compound  symmetry  theory  formation energy [eV per atom]
WNbTa$_4$C$_2$N$_4$  Imm2  PET-OMAD-S (machine-learned potential)  -0.91